Task: estimate the SCAN result for TaTiNi2Ge4 in P4mm (P = 10 GPa).
Answer: net spin moment 0.17 μ_B/atom

Q: What does TM give for Ca2CoPt3 in C2/m?
A: The net spin moment is 0.00 μ_B/atom.

Task: estimate the DFT-PBEsol result for GdAgO in P4/nmm.
Answer: net spin moment 2.32 μ_B/atom

Task: estimate the rev-vdW-DF2+SOC result for BaCoNiP2 in I-4m2.
Answer: net spin moment 0.09 μ_B/atom

Task: estimate the vdW-DF-C09 result for NbVMn2 in Fm-3m (cell parameters taken from NbVMo2) (remark: doubtful).
Answer: net spin moment 0.13 μ_B/atom

Task: estimate the SCAN+rVV10 result for Ba2SrRuS6 in R-3 (remark: not the ground state).
Answer: net spin moment 0.40 μ_B/atom

Task: estimate the r²SCANh result for V3GaO8 in Cm (-1.2% strain applied along the [010] axis).
Answer: net spin moment 0.17 μ_B/atom

Task: estimate the rVV10 result for ZrNb2ReS8 in P3m1 (biaxially strained by +0.8% in the (0001) plane) (remark: doubtful).
Answer: net spin moment 0.09 μ_B/atom